Formula  System  Theory  Remark  Bader charge on the attacked As atom [e]  AIM charge on the departing selenium atom [e]
amorphous phase of As<sub>2</sub>Se<sub>3</sub>  reaction As-Se + HCl → As-Cl + H-Se of one molecule with one As-Se bond, local environment of one typical 2.42 Å bond before the molecule approaches: 3 Se around the attacked As, 2 As around the departing Se, with a 100° bond angle at the latter  r2SCAN+rVV10  a learned potential made the glass  0.51  -0.33